Calculated properties

According to mBEEF, W3PN2 (P-62c) has a cell volume per atom of 11.5 Å^3/atom.
According to HSE06, Ag4Au4Sn (Imm2) has a cell volume per atom of 18.2 Å^3/atom.
According to rSCAN, LaTlInBiSe4 (P2/m) has an average electron effective mass of 0.21 mₑ.
At the r2SCAN+D4 level, Cd4ZnS4Se (R3m) shows a calculated E_g (direct) of 1.581 eV.
According to HSE06, the (001) surface of BaIr2 (P4332) (8.4 Å thick) has a work function Φ of 3.29 eV.
At the SevenNet-0 (machine-learned potential) level, Al5P4Sb (I-4) shows an elastic stiffness coefficient c44 of 43.31 GPa, a Voigt-Reuss-Hill Poisson ratio ν_VRH of 0.318, a H_V (empirical estimate) of 5.267 GPa, a polycrystalline P-wave velocity of 6.764 km/s, a polycrystalline shear wave velocity of 3.494 km/s and a Debye temperature derived from elastic moduli of 414.9 K.
At the MVS level, B4PAs2Sb (R3m) shows a calculated band gap of 0.76 eV.
At the BEEF-vdW level, TiPd4 (I4/m) shows a near-Fermi-level density of states (DOS, window half-width ≈ 0.4 eV) of 0.873 states/eV per atom.